{"formula": "InNiMg", "sg": "I4mm", "xc": "rMS-RPBEl", "ΔH_f [eV/atom]": -0.13}